- Cu2B2SSe3 [P1, No. 1]: r2SCAN hole effective mass (harmonic mean over directions) 0.432 m₀, configurational energy relative to the ordered C2 structure containing 50% unlike pairs 3.622 meV/atom
- Y4S3O4 [Amm2]: vdW-DF-cx hole effective mass (harmonic mean over directions) 0.888 m₀